Calculated properties

H/Si(100)-(2×1) (1 ML, one H per dimer atom), C atom (in C6H18N3Zr; bonded to 3 H and N; one of 6 alike) of the adsorbed product of the step Si-H* + Zr(NMe2)4 → Si-Zr(NMe2)3* + HNMe2, coverage 0.85 per nm² by PBEsol ΔSCF on r2SCAN+rVV10 geometries (remark: its lab check passed, but had no case like this; the product may have lower forms) => core-level C 1s binding energy (from the vacuum level of the adsorbate-free surface, calibrated to one measured line) 290.93 eV
α-cristobalite SiO2 (101) with silanol number αOH = 4.9 nm⁻² (single silanols), C atom (in C9H21HfO3; bonded to 3 H and C; one of 6 alike) of the adsorbed product of the step O-H* + Hf(OiPr)4 → O-Hf(OiPr)3* + iPrOH, coverage 0.61 per nm² by HSE06 ΔSCF on r2SCAN+rVV10 geometries (remark: its lab check passed, but had no case like this; the product may have lower forms) => core-level C 1s binding energy (from the vacuum level of the adsorbate-free surface, calibrated to one measured line) 290.25 eV
Mo(110)-(2×1) with 0.5 ML of O in threefold hollow sites, C atom (bonded to 4 C) of intact adsorbed tBuCOOH, coverage 0.89 per nm² by PBEsol ΔSCF on r2SCAN+rVV10 geometries (remark: its lab check passed, but had no case like this; the hole is probably overscreened in this small cell) => core-level C 1s binding energy (from the Fermi level, calibrated to one measured line) 285.90 eV
bare monoclinic HfO2(001), C atom (bonded to O and 2 C, and to O of the surface) of intact adsorbed acetylacetone (enol), coverage 0.95 per nm² by PBEsol ΔSCF on r2SCAN+rVV10 geometries (remark: its lab check passed, but had no case like this; the surface is metastable, as it has a lower form; at best metastable, as a reacted form is lower; a bond of the surface opens) => core-level C 1s binding energy (from the vacuum level of the adsorbate-free surface, calibrated to one measured line) 293.58 eV
bare Ru(0001) surface, C atom (bonded to O and W; one of 3 alike) of intact adsorbed W(CO)6, coverage 0.99 per nm² by RPBE ΔSCF on r2SCAN+rVV10 geometries (remark: its lab check passed, but had no case like this; at best metastable, as a reacted form is lower) => core-level C 1s binding energy (from the Fermi level, calibrated to one measured line) 285.60 eV
hydroxylated α-Al2O3(0001), with 15.3 bridging OH per nm², C atom (in C9H21O3Ti; bonded to 3 H and C; one of 6 alike) of the adsorbed product of the step O-H* + Ti(OiPr)4 → O-Ti(OiPr)3* + iPrOH, coverage 0.73 per nm² by HSE06 ΔSCF on r2SCAN+rVV10 geometries (remark: its lab check passed, but had no case like this; the product may have lower forms) => core-level C 1s binding energy (from the vacuum level of the adsorbate-free surface, calibrated to one measured line) 289.01 eV
bare Cu(111), C atom (in C3H11AlN; bonded to 3 H and N; one of 3 alike) of reacted AlH3(NMe3) (split into C3H11AlN (on Cu) and H (on Cu)), coverage 1.14 per nm² by PBEsol ΔSCF on r2SCAN+rVV10 geometries (remark: its lab check passed, but had no case like this; other products may be lower; the hole is probably overscreened in this small cell) => core-level C 1s binding energy (from the Fermi level, calibrated to one measured line) 286.84 eV
hydroxylated anatase TiO2(001) surface (4.7 terminal OH/nm²), C atom (in C4H12N, which has no bond to the surface; bonded to 2 H and 2 C; one of 2 alike) of reacted BuNH2 (turned into C4H12N (with H from the slab, with no bond to the surface)), coverage 0.78 per nm² by r2SCAN ΔSCF on r2SCAN+rVV10 geometries (remark: the real surface's full reconstruction is left out; other products may be lower) => core-level C 1s binding energy (from the vacuum level of the adsorbate-free surface, calibrated to one measured line) 290.61 eV
p(2×2)-O/Ir(111) (0.25 ML, fcc hollow), C atom (bonded to H and 2 C, and to O of the surface) of intact adsorbed aniline, coverage 0.98 per nm² by r2SCAN ΔSCF on r2SCAN+rVV10 geometries (remark: its lab check passed, but had no case like this; a bond of the surface opens) => core-level C 1s binding energy (from the Fermi level, calibrated to one measured line) 285.64 eV